DFT results

| formula | case | theory | remark | binding energy per atom relative to isolated adatoms (positive = bound) [eV] | detachment energy of one atom to an isolated adatom [eV] |
|---|---|---|---|---|---|
| Mo_3 cluster on the bare buckled-dimer Si(100) surface in its p(2×2) cell | lowest-energy structure found, unreacted with the surface | r2SCAN+rVV10 | this method missed its lab check; may include a change of the surface itself; an atom lies within the surface; the intact adatom is only metastable; rests on an intact structure that is metastable against reacting with the surface | 0.42 | 0.33 |